First-principles data

r2SCAN+rVV10 predicts that the reaction AlCl3(g) → AlCl2* + Cl* (dissociative adsorption; AlCl2 goes to the Ga atom and Cl to the N atom) at two bonded surface atoms (bare Ga and bare N) on clean GaN(10-10) (1.32 nm² cell) has a transition-state interatomic distance of the Al–Ga bond made in the reaction of 2.43 Å, a transition-state interatomic distance of the Cl–N bond made in the reaction of 2.00 Å, a transition-state interatomic distance of the Al–Cl bond broken in the reaction of 2.99 Å and a lower bound on the TS imaginary frequency of 255 cm-1.